DFT results

- In₄As₃Sb [P1], Oᵢ⁰, 32-atom simulation cell, with respect to the elemental phases: TPSS (remark: doubtful: it includes the strain energy of another functional's geometry) defect formation energy -0.91 eV
- LaNi8P2 [C2/m], neutral Ni vacancy (next to 9 Ni and 2 P), 33-atom cell, from the pure elements: MACE-MPA-0 (machine-learned potential) defect formation energy 1.17 eV
- Zr4AuSnC2 [P-6m2], Pt substituting for Au, 1 in 4: DFT (r2SCAN) substitution energy -0.50 eV
- Zr6FeAs2 [P31m]: r2SCAN+rVV10 density of states within about 0.4 eV of the Fermi level 0.860 states/eV per atom
- TeS [P2₁2₁2₁], S_Te⁰ (site 2 of 2), supercell size: 32 atoms, chemical potential limit: S-rich: HSE06+D3(BJ) (remark: doubtful: it includes the strain energy of another functional's geometry) defect formation energy -0.12 eV
- (112̄0)-oriented Co₃PdNi₂ surface [P6̄m2], 3.8 Å slab: DFT (r2SCAN) mean distance to the nearest neighbour 2.364 Å, distance between the film's outermost nuclei 2.927 Å, shortest distance between two atoms 2.215 Å
- (010)-oriented Cd₄S₃Te surface [Cm], 8.5 Å slab: BLYP electron affinity 3.70 eV
- Mg₂SeTe [P3m1]: DFT (r2SCAN) volume 29.9 Å³/atom